DFT results

Q: What does PET-OMat-S (machine-learned potential) give for Hf1 O8 Ti2 Zr1 [Pm]?
A: The energy of mixing from ZrTiO4 and HfTiO4 in the P21/m structure is -0.058 meV/atom.